First-principles data

[r²SCANh] filled skutterudite PrFe₄P₁₂: elastic stiffness constant C33 = 357 GPa, elastic stiffness constant C44 = 130 GPa, elastic stiffness constant C66 = 130 GPa